1. CaRuZn in Imma, no. 74: DFT (PBEsol) resistivity at 300 K 28.0 μΩ cm
2. ReTiB2 in Amm2, no. 38: DFT-LDA density of states within about 0.2 eV of the Fermi level 0.431 states/eV per atom, mean Fermi velocity 4.619 10⁵ m/s